Calculated properties

crystal & symmetry & system & functional & remark & work function φ [eV] \\
\hline
hexagonal neptunium tribromide(0001) surface & No. 176 & 6.5 Å thick film & DFT-PBEsol & doubtful: the run may have ended in a false, metastable or unconverged electronic or spin state & 4.49 \\
hexagonal RuTa$_2$N$_3$(10-10) surface & No. 189 & 8.9 Å thick film & WC & - & 4.59 \\
tetragonal CoRuCaSi$_2$(100) surface & No. 119 & 10.0 Å thick film & MS-B86bl & - & 4.03 \\
α-hafnium diantimonide(010) surface & - & 18.7 Å thick film & DFT-PBEsol & - & 4.87 \\
CsK2Au2 & Cmc21 & (100) surface, 5.1 Å film & r²SCAN+SOC & - & 1.73 \\
cubic AlY$_3$(111) surface & No. 221 & 8.2 Å thick film & DFT-PBEsol & - & 3.54 \\
tetragonal Ga$_4$V$_2$Hf(101) surface & No. 139 & 16.0 Å thick film & HSEsol & - & 4.71 \\
VTi$_3$ & - & (110)-cut slab, slab thickness of about 11 Å & DFT-r2SCAN & - & 3.32 \\